First-principles data

We ran r2SCAN+rVV10 on LiSnS2 in R-3m and found that its modulus of elasticity in shear is 33.8 GPa and its Young modulus is 84 GPa.
When CaCu4Sn in F-43m is calculated with DFT-r2SCAN, the modulus of elasticity in shear is 51 GPa and the Young modulus is 131 GPa.
We ran DFT-r2SCAN on Y2OsGa3 in P63/mmc and found that its modulus of elasticity in shear is 67 GPa and its Young modulus is 168 GPa.
When GdFeSi in P4/nmm is calculated with DFT-r2SCAN, the modulus of elasticity in shear is 52 GPa and the Young modulus is 129 GPa.
We ran DFT-r2SCAN on LuIn in P4/mmm and found that its modulus of elasticity in shear is 35 GPa and its Young modulus is 89 GPa.
We ran DFT-r2SCAN on PbMg2F6 in P-31m and found that its modulus of elasticity in shear is 31 GPa and its Young modulus is 81 GPa.
We ran DFT-r2SCAN on CaGaAs in Pnma and found that its modulus of elasticity in shear is 29.3 GPa and its Young modulus is 74 GPa.
When Hg2Mo2O7 in P-1 is calculated with DFT-r2SCAN, the modulus of elasticity in shear is 27 GPa and the Young modulus is 67 GPa.
When Sc3RhAl3Si2 in P-62m is calculated with DFT-r2SCAN, the modulus of elasticity in shear is 87 GPa and the Young modulus is 210 GPa.
When LaScGe in I4/mmm is calculated with DFT-r2SCAN, the modulus of elasticity in shear is 43 GPa and the Young modulus is 106 GPa.
We ran DFT-r2SCAN on SrCa2Sb2 in P-3m1 and found that its modulus of elasticity in shear is 19 GPa and its Young modulus is 47 GPa.
We ran DFT-PBEsol on TiCr2Ni9 in P4/mmm and found that its modulus of elasticity in shear is 114 GPa and its Young modulus is 293 GPa.